Simulation summary

calcium magnesium oxide Ca3MgO in Pm-3m; PBEsol; formation energy from the elements: -1.19 eV atom⁻¹
L12 PdCu3 in Pm-3m; r2SCAN; formation energy from the elements: -0.10 eV atom⁻¹
sodium indium gallium oxide Na3In2GaO6 in P-31m, -1% uniaxial strain along [0001]; PBEsol; static ε_r: 11.8
intermetallic Zr2TiRh3 in P4/mmm; PET-OMat-S (machine-learned potential); lowest zone-center optical phonon frequency (negative if imaginary): 59.14 cm⁻¹
barium scandium gold oxide Ba2ScAuO6 in Fm-3m; r2SCAN (remark: doubtful); effective mass of electrons: 0.55 m₀
intermetallic Pd2In3 in P-3m1, +2.4% uniaxial strain along [0001]; LDA; density of states within about 0.2 eV of the Fermi energy: 0.303 states/eV per atom
calcium ruthenium rhodium nitride Ca2RuRhN2 in Pmmm; PBEsol+DMFT; largest long-lived d-shell local moment in the paramagnetic state: 0.452 μ_B; largest instantaneous d-shell moment m_inst: 1.667 μ_B; QP mass enhancement: 1.361
intermetallic MgSc4Zr in P4/mmm; PBEsol; formation energy from the elements: 0.01 eV atom⁻¹
lead scandium oxide Pb3Sc4O9 in R-3; HSE06 (remark: without LO-TO splitting); highest phonon wavenumber at q = 0 (without LO–TO splitting): 743 cm⁻¹
Sc2Te in P63/mmc; r2SCAN; density of states within about 0.2 eV of the Fermi energy: 1.845 states/eV per atom; Drude plasma energy ħω_p averaged over directions: 2.646 eV; intraband plasma frequency ω_p (E ∥ ab): 2.502 eV; bare c-axis plasma frequency ω_p,c: 2.912 eV; direction-averaged ρλ: 12.64 10⁻¹⁶ Ω m²; ab-plane ρ × λ: 12.95 10⁻¹⁶ Ω m²
L12 FePd3; PBEsol+DMFT; largest long-lived d-shell local moment in the paramagnetic state: 3.013 μ_B; largest instantaneous d-shell moment m_inst: 3.118 μ_B
PbHfO3 in P21/m; r2SCAN; formation energy from the elements: -2.74 eV atom⁻¹